Simulation summary

Within r²SCAN, nitrogen substituting for oxygen in amorphous indium zinc oxide with In:Zn = 5:1 (defect charge state 0, N forming 2.07, 2.09 and 2.15 Å bonds with In) (remark: a learned potential made the glass) is found to have an atoms-in-molecules (AIM) charge on that nitrogen atom of -1.12 e. Si–N bond cleavage in the silicon nitride cluster model Si(NH₂)₂F-NHSiH₃ by HF with acetic acid in aqueous solution (microsolvated by 3 additional H2O, c(preassociated etchant) = 1 mol/L, associative path) was studied in ωB97M-V/SMD//B3LYP-D4 (remark: this method missed its lab check; in ωB97M-V/SMD it lies below a neighboring minimum, so is no barrier from that side), where its free energy of the Si–F bond-forming transition state TS1 relative to the isolated reactants at 25 °C equals 5.8 kJ mol⁻¹, its Gibbs free energy of the second transition state (H transfer) relative to the separated reactants at 25 °C equals -53.0 kJ mol⁻¹ and its free energy of the H-transfer transition state TS4 relative to the isolated reactants at 25 °C equals -84.8 kJ mol⁻¹. HF₂⁻ attack on a SiHF₂-GeH₃ cluster representing SiGe with Si–Ge bond rupture in aqueous medium (extra explicit waters: 3, etchant: 1 M, mechanism: associative) was studied in LC-ωPBE-D3(BJ)/SMD//B3LYP-D4 (remark: this method missed its lab check; the change with temperature is unreliable; ωB97M-V's barriers for Ge and SiGe are far above those from measured etch rates), where its base-10 logarithm of the per-bond Eyring rate in s⁻¹ at 80 °C and an etchant concentration of 1 mol L⁻¹ equals 2.3. BCl₃ adsorbed on the Rh(111) surface was studied in r2SCAN+rVV10//rev-vdW-DF2 (remark: the same calculation in rev-vdW-DF2 missed its lab check on binding energies; the slab's lower magnetic state isn't used), where its harmonic-oscillator adsorption free energy at 10 Pa, 200 °C equals -0.54 eV, its harmonic-oscillator adsorption free energy at 10 Pa, 300 °C equals -0.30 eV and its harmonic-oscillator adsorption free energy at 10 Pa, 400 °C equals -0.05 eV. a coherent, periodic (110) multilayer of perovskite-phase SrTiO₃ and SrZrO₃ (1 and 1 cation planes in turn, stress-free, space group P21, pseudocubic axes a ≤ b, single domain at 0 K and fixed strain) was studied in LDA (remark: the same calculation in r2SCAN+rVV10 missed its lab check; the cell is polar, so this may be a frozen ferroelectric's response; omits the quantum motion that keeps real SrTiO3 non-polar), where its mean static relative permittivity equals 41.5, its static permittivity ε⊥ perpendicular to the layers equals 55.2, its static dielectric constant along a equals 51.5, its static dielectric tensor component εbb equals 46.7 and its static permittivity εc equals 26.2. Within ωB97M-V//ωB97X-D3(BJ), the reaction CoF(CO)₃(g) → CoF(CO)₂(g) + CO(g) (remark: not checked against measurements; a ground state's spin is unsure) is found to have a bond cleavage energy at 0 K of 0.79 eV. Chemical (antisite) disorder in iridium monosilicide in Pnma, orthorhombic (degree of long-range order η = 0.90, 1 for perfect order, 0 for a random alloy) was studied in PBEsol (remark: part may come from the host's own distortion; a cell changed shape, which a film might not allow), where its r.m.s. atomic displacement √⟨u²⟩ relative to the lattice sites equals 0.20 Å and its largest principal strain against the perfect crystal at equal volume (in any cell, uncertain by up to 2 points) equals 6.6 %. Within PBEsol ΔSCF on r2SCAN+rVV10 geometries, an F atom (bonded to Ti; F-Ti 1.77 Å) of intact adsorbed TiF4 on bare CoSi2(111), ending in a Si-Co-Si trilayer (coverage 0.91 per nm²) (remark: its lab check passed, but had no case like this) is found to have a F 1s BE (vs. EF, one-point calibration to experiment) of 684.07 eV. Within HSE06, a-In-Ga-O (In:Ga = 2:1) containing an F_i defect (site average, EF at the conduction-band edge, referenced to ½F₂) (remark: a learned potential made the glass; not checked against measurements) is found to have a formation energy in charge state -1 of -2.76 eV. CaHgPb in P63/mmc (r2SCAN structure) was studied in LAK + Boltzmann transport with a constant mean free path (remark: the same calculation in r2SCAN missed its lab check), where its apparent carrier concentration from the magnitude of the mean Hall coefficient at 295 K equals 1.40 ×10²² cm⁻³ and its Hall mobility at 295 K divided by the mean free path in nm equals 1.99 cm2/V·s. the gas-phase dissociative ionization e⁻ + BH3(py) → BH3 + pyridine⁺ + 2 e⁻ (py: pyridine) was studied in CCSD(T)//ωB97X-D3(BJ) (remark: not checked against measurements), where its thermochemical threshold at 0 K equals 10.54 eV. polar orthorhombic (Pca21) Hf0.5Zr0.5O2 with Ga on 6.25% of the cation sites, Sc on 6.25% of the cation sites and compensating vacancies on 3.12% of the O sites (stress-free, one quasi-random Hf14Zr14Ga2Sc2O62 cell, single domain, axis 1 the long one and 3 along the polarization as counted from fluorite) was studied in r2SCAN+rVV10 (remark: a more distorted form of the stress-free polar phase is lower), where its clamped-ion piezoelectric constant e33 equals 0.47 C m⁻², its relaxed-ion minus clamped-ion piezoelectric constant e33 equals -2.21 C m⁻² and its elastic stiffness coefficient C33, clamped-ion contribution equals 432 GPa.